Computed values

r2SCAN meta-GGA predicts that Lu substituting for Sc in rhombohedral Sc₃O in R3̄c (site fraction 1/24) has a unit cell dimension a of 5.650 Å, a cell parameter along the c axis of 15.52 Å, a mean dopant-site bond length (CN = 2) of 2.313 Å and an atomic volume change ΔΩ/Ω0 of 0.673 %.